Simulation summary

C₄H₄N₈O₂ in P2₁/c, no. 14 by r2SCAN+rVV10 → mean electron effective mass 6.30 electron masses